DFT results

- Ni2CoO4 spinel (space group Fd-3m, no. 227): r2SCAN formation energy -1.23 eV per atom
- hexagonal KLiPt (space group P6_3/mmc, no. 194): r2SCAN volume 24.7 Å³ per atom